| compound | case | theory | remark | result |
|---|---|---|---|---|
| organosilicate glass (SiCOH) with one methyl group to each Si (modelled as Si22C22O33H66) | reaction Si-CH3 + HBr → Si-Br + CH4 of one molecule with one Si-CH3 bond, at one 1.85 Å bond picked for a low product, with the attacked Si bonded to 2 O and 2 C, and the leaving C to 3 H and 1 Si at angles of 111°, 111° and 112° to the bond | r2SCAN+rVV10 | not checked against measurements; the glass is a bond-switching model | energy of the molecule beside the bond before it reacts (relative to the free gas and the empty glass) -0.32 eV |
| aqueous oxidation of the Si-P bond of SiH2(OH)-PH2 (a cluster model of phosphorus-doped silicon) by H2O2 | 3 additional explicit water molecules, 1 M etchant, stepwise oxidation | LC-ωPBE-D3(BJ)/SMD//B3LYP-D4 | this method missed its lab check; in ωB97M-V/SMD it lies below a neighboring minimum, so is no barrier from that side | Gibbs energy of the second transition state relative to the separated reactants (2 H transfers, 25 °C) 74.2 kJ/mol |
| clean p(2×2)-reconstructed Ge(100) surface with asymmetric dimers | band of the Ge-Si stretch of Si bonded to three C and Ge (mixed with the motion of the slab's own bonds; one mode per cell) at the reacting site after the step SiMe3(NMe2) → SiMe3* + NMe2*, simulation cell of 1.3 nm² | PBEsol | not checked against measurements; the product may have lower forms; rough, from few k-points | infrared intensity (per cell, summed over both in-plane directions) 18 km/mol |
| a-In-Zn-O (cation ratio In:Zn = 1:3) | O atom (bonded to 1 In and 3 Zn; 3.14 Å from the defect) at an O vacancy holding two H (charge +2; as one H on metal and a hydroxyl; the missing O was bonded to 4 Zn; nearest metals Zn at 1.9 Å, Zn at 1.9 Å, Zn at 2.1 Å, Zn at 3.2 Å and Zn at 3.4 Å) | r2SCAN | not checked against measurements; a learned potential made the glass; without the cell's charged background, about 0.2 eV higher per unit of positive charge; with the core hole its sign may differ | initial-state O 1s binding-energy shift (relative to its element's mean in the defect-free film) 0.41 eV; initial-state O 1s binding-energy shift (relative to the same atom without the defect) 0.14 eV |